DFT results

With GAM, we obtain for InGa3P4 (P3m1) (-2% biaxial strain in the (10-10) plane) an electron band mass of 0.22 m0.
Calculations on R-Nb2O5 (C2/m) with rVV10 yield an electron band mass of 0.66 m0. In experiments on Nb2O5 (α), the electron mass is 4 m_e (oxygen-deficient, n-type, Seebeck effect).
With rev-vdW-DF2, we obtain for Se (C2/c) (at 2 GPa) an electron band mass of 0.17 m0.
With mBEEF, we obtain for cubic Rb3PoF (Pm-3m) an electron band mass of 0.25 m0.
With PBEsol+D3, we obtain for triclinic C26H12Te8 (P-1) (remark: doubtful) an electron band mass of 2.84 m0.
With LDA, we obtain for rhombohedral C4F6 (R-3m) (at p = 6 GPa) an electron band mass of 3.10 m0.
With HSE06+D3, we obtain for GeCl3F3Si (C2/m) an electron band mass of 0.86 m0.
With r2SCAN+D3(BJ), we obtain for monoclinic SeOI2 (P21/c) (at p = 1 GPa) an electron band mass of 1.05 m0.
Calculations on orthorhombic AsN2F5 (Immm) with TASK yield an electron band mass of 1.68 m0.
With r2SCAN, we obtain for Y2C3N6 (C2/m) an electron band mass of 0.80 m0.
Calculations on HP3-SiS2 with MS1 yield an electron band mass of 0.56 m0.
With LDA, we obtain for monoclinic ZnN6 (C2) (remark: doubtful) an electron band mass of 1.43 m0.
With GLLB-SC, we obtain for tetragonal Rb2TeCl4Br2 (I4/mmm) an electron band mass of 0.68 m0.
With HSE06, we obtain for tetragonal Ga2Se2Te (I41md) ((100) biaxial strain, ε = -1%) (remark: doubtful) an electron band mass of 0.39 m0.
With HSE06, we obtain for trigonal Cd3Mg3S4Se2 (P3m1) ((0001) biaxial strain, ε = +3%) an electron band mass of 0.20 m0.
Calculations on powellite (MoCaO4) (shear strain of +4.5% between the [110] and [001] directions) with PBEsol yield an electron band mass of 2.70 m0.
With PBEsol, we obtain for KLiNb2S6 (R3) (+1% biaxial strain in the (10-10) plane) (remark: doubtful) an electron band mass of 1.10 m0.
With HSE06+D3, we obtain for monoclinic LiH3O2 (C2/m) ((001) biaxial strain, ε = -0.75%) an electron band mass of 0.55 m0.
With HSE06, we obtain for K2HgSiTe4 (I-42m) (-0.75% uniaxial strain along [001]) an electron band mass of 0.33 m0.
Calculations on trigonal Zn4Cd2S5Te (P3) with r2SCAN yield an electron band mass of 0.17 m0.
Calculations on C2H6N10S2 (P-1) with HSE06+D3 (remark: doubtful: two programs disagree under rVV10) yield an electron band mass of 2.63 m0.
With TASK, we obtain for tetragonal TiLi4S4 (I-42m) an electron band mass of 1.46 m0.
With GAM, we obtain for CdHg2S3 (Cc) (remark: doubtful: the gap is so narrow that the bands may be inverted) an electron band mass of 0.04 m0.
Calculations on Cs6BiSbSe6 (R3m) with r2SCAN yield an electron band mass of 0.66 m0.